{"compound": "TaVB4", "space_group": "Immm", "method": "revPBE", "remark": "doubtful: it includes the strain energy of another functional's geometry", "excess enthalpy over a mechanical mixture of P6/mmm TaB2 and P6/mmm VB2 [meV/atom]": 7.368}